Q: What does rev-vdW-DF2//r2SCAN+rVV10 give for SiMe3(OMe) adsorbed on bare α-MoO3(010) (intact molecule, surface coverage 0.77 nm^-2) (remark: not checked against measurements; at best metastable, as a reacted form is lower in r2SCAN+rVV10)?
A: The adsorbate binding energy E_b (more negative = stronger binding) is -0.29 eV.